SbGeSi6 (R3); GFN1-xTB (tight binding); DOS near E_F (about ±0.2 eV) 0.352 states/eV per atom
AuAg2 (Immm); LDA; DOS near E_F (about ±0.2 eV) 0.247 states/eV per atom; mean Fermi speed 12.40 10⁵ m/s
MgV2Rh3 (P4/mmm); r2SCAN; DOS near E_F (about ±0.2 eV) 1.074 states/eV per atom; unscreened plasma energy averaged over polarisation directions 4.901 eV; intraband plasma energy for polarisation parallel to the basal plane 5.262 eV; c-axis Drude plasma frequency 4.083 eV; directionally averaged resistivity–mean free path product 8.082 10⁻¹⁶ Ω m²; basal-plane resistivity scaling figure of merit (ρ_0λ) 6.927 10⁻¹⁶ Ω m²
CoPt (P4/nmm), constrained to the RuPt lattice; HSE06 (remark: doubtful: the cell isn't fully relaxed); DOS near E_F (about ±0.2 eV) 0.341 states/eV per atom; spin polarization near the Fermi level -17.64 %; largest local spin magnetic moment μ_spin 2.328 Bohr magnetons; vs experiment: unstrained CoPt (CuAuI type, P4/mmm): ordered moment 1.6 μB (for Co, ordered)
B2 VRu (Pm-3m), +3% biaxial strain in the (110) plane, other dimensions held; LDA; DOS near E_F (about ±0.2 eV) 1.876 states/eV per atom; mean Fermi speed 2.646 10⁵ m/s
CuSc2ZrO (P4/mmm); PBEsol; DOS near E_F (about ±0.2 eV) 0.592 states/eV per atom; modulus of rigidity (Hill average) 76.81 GPa; Young's modulus (Voigt–Reuss–Hill average) 191.9 GPa; c11 240.1 GPa; c12 65.24 GPa; c13 63.01 GPa
HfCu2 (P6/mmm); N12; DOS near E_F (about ±0.2 eV) 0.466 states/eV per atom; mean Fermi speed 4.560 10⁵ m/s
NbPt6Sn (P4/mmm); HSEsol+SOC; DOS near E_F (about ±0.2 eV) 0.484 states/eV per atom
Y2NBi (P4/nmm), under biaxial strain of +2% in the (110) plane, other dimensions fixed; r2SCAN; DOS near E_F (about ±0.2 eV) 0.065 states/eV per atom; total energy per atom referenced to zero strain 10.61 meV atom⁻¹; average in-plane stress (σ_xx + σ_yy)/2 (tensile > 0) 3.432 GPa
Ta2Si3C4Ge (R3m), under 6 GPa; MS-B86bl; DOS near E_F (about ±0.2 eV) 0.280 states/eV per atom
TiAl2Si (I4/mmm); HSE06; DOS near E_F (about ±0.2 eV) 0.338 states/eV per atom; mean Fermi speed 4.645 10⁵ m/s; modulus of rigidity (Hill average) 96.11 GPa; Young's modulus (Voigt–Reuss–Hill average) 230.4 GPa; c11 245.1 GPa; c12 107.8 GPa
PbGe (P63mc); TM (remark: doubtful: the cell isn't fully relaxed); DOS near E_F (about ±0.2 eV) 0.130 states/eV per atom